DFT results

Li₅AuN₂ in C2/m by r²SCAN → quadrupole resonance frequency of ⁷Li 0.292 MHz, quadrupole coupling of ⁷Li 0.583 MHz